We ran r2SCAN on SrPd2In [P63/mmc] (+0.5% uniaxial strain along [11-20]) (remark: without LO-TO splitting) and found that its highest optical phonon frequency at Γ is 184 cm-1.

We ran MACE-MPA-0 (machine-learned potential) on Zn4NiAu [P4/mmm] (remark: without LO-TO splitting) and found that its highest optical phonon frequency at Γ is 193 cm-1.

When Pb2NH [P-3m1] is calculated with PET-MAD-S 1.6 (machine-learned potential) (remark: without LO-TO splitting), the highest optical phonon frequency at Γ is 542 cm-1.

When Ti2ZnGa [I4/mmm] is calculated with MACE-MPA-0 (machine-learned potential) (remark: without LO-TO splitting), the highest optical phonon frequency at Γ is 254 cm-1.

When In6AlSb7 [R3m] is calculated with PBEsol (remark: without LO-TO splitting), the highest optical phonon frequency at Γ is 302 cm-1.

When CdPb3Sn2S6 [Pm] (at 6 GPa) is calculated with SOGGA (remark: without LO-TO splitting), the highest optical phonon frequency at Γ is 267 cm-1.

We ran HSE06 on Ta3Ni [Pm-3n] (remark: without LO-TO splitting) and found that its highest optical phonon frequency at Γ is 283 cm-1.

When KAgTl2O2 [Cm] is calculated with PBEsol (remark: without LO-TO splitting), the highest optical phonon frequency at Γ is 372 cm-1.

When ordered Cd0.5Zn0.5S0.875Se0.125 [P3m1] is calculated with PET-OMAD-S (machine-learned potential) (remark: without LO-TO splitting), the highest optical phonon frequency at Γ is 335 cm-1.

We ran r2SCAN on Ba2Ni2In [R-3m] (at 2 GPa) (remark: without LO-TO splitting) and found that its highest optical phonon frequency at Γ is 230 cm-1.

When ordered MgSi0.75Ge0.25N2 [P1] (-1.2% uniaxial strain along [010]) is calculated with r2SCAN (remark: without LO-TO splitting), the highest optical phonon frequency at Γ is 940 cm-1.

When Ba2HFBr2 [P-4m2] is calculated with optB88-vdW (remark: without LO-TO splitting), the highest optical phonon frequency at Γ is 830 cm-1.

We ran MACE-MPA-0 (machine-learned potential) on Y3LuB4 [Cm] (-1.6% biaxial strain in the (001) plane) (remark: without LO-TO splitting) and found that its highest optical phonon frequency at Γ is 945 cm-1.

We ran HSE06 on HfCuGe [P63/mmc] (remark: without LO-TO splitting) and found that its highest optical phonon frequency at Γ is 265 cm-1.

When HfPd5 [Cmmm] (on the lattice of VPd5) is calculated with SevenNet-l3i5 (machine-learned potential) (remark: without LO-TO splitting), the highest optical phonon frequency at Γ is 219 cm-1.

We ran r2SCAN on Tl2ZrBr5I [I4mm] (on the lattice of Cs2ZrBr5I) (remark: without LO-TO splitting) and found that its highest optical phonon frequency at Γ is 215 cm-1.

We ran HSE06 on Ca5OSe4 [I-4m2] (remark: without LO-TO splitting) and found that its highest optical phonon frequency at Γ is 331 cm-1.

When ZrMoSi2 [P21/m] is calculated with PET-OMat-S (machine-learned potential) (remark: doubtful: it relaxed to a cell whose proportions differ from the given one's by over 8%; without LO-TO splitting), the highest optical phonon frequency at Γ is 423 cm-1.

We ran GFN1-xTB (tight binding) on Ga2AlBAs4 [R3m] (remark: without LO-TO splitting) and found that its highest optical phonon frequency at Γ is 587 cm-1.

When MgCd2S3 [I-4m2] (+1% uniaxial strain along [001]) is calculated with r2SCAN (remark: without LO-TO splitting), the highest optical phonon frequency at Γ is 354 cm-1.

We ran vdW-DF-cx on sulfuryl chloride [Fdd2] (at 4 GPa) (remark: without LO-TO splitting) and found that its highest optical phonon frequency at Γ is 1331 cm-1.

We ran r2SCAN on V5Mo [Cmmm] (remark: without LO-TO splitting) and found that its highest optical phonon frequency at Γ is 289 cm-1.

We ran PBEsol+D3 on Ba2MgF6 [I4/mmm] (remark: without LO-TO splitting) and found that its highest optical phonon frequency at Γ is 555 cm-1.

When TaMo3 [Immm] is calculated with MACE-MPA-0 (machine-learned potential) (remark: without LO-TO splitting), the highest optical phonon frequency at Γ is 240 cm-1.

When ordered IrNiGe0.5Si0.5 [P4mm] is calculated with HSE06 (remark: without LO-TO splitting), the highest optical phonon frequency at Γ is 435 cm-1.

When BaSbAsO6 [P312] (at 4 GPa) is calculated with HSE06 (remark: without LO-TO splitting), the highest optical phonon frequency at Γ is 735 cm-1.

When MgCd3Hg2S6 [P3m1] (-0.8% uniaxial strain along [11-20]) is calculated with SevenNet-l3i5+D3(BJ) (machine-learned potential) (remark: without LO-TO splitting), the highest optical phonon frequency at Γ is 345 cm-1.

When Cd2Sc3InO8 [R-3m] (-1.2% biaxial strain in the (0001) plane) is calculated with PBEsol (remark: without LO-TO splitting), the highest optical phonon frequency at Γ is 624 cm-1.

We ran r2SCAN on CuPS [Pmn21] (remark: without LO-TO splitting) and found that its highest optical phonon frequency at Γ is 506 cm-1.

When Ca6SnO8 [Fm-3m] (at 4.5 GPa) is calculated with r2SCAN (remark: without LO-TO splitting), the highest optical phonon frequency at Γ is 553 cm-1.

When ordered Mg0.25Cd0.25Hg0.5Se [I-42m] is calculated with PBEsol (remark: without LO-TO splitting), the highest optical phonon frequency at Γ is 270 cm-1.

When In2AlAs2Sb [I-4m2] (at 1.5 GPa) is calculated with PBEsol (remark: without LO-TO splitting), the highest optical phonon frequency at Γ is 331 cm-1.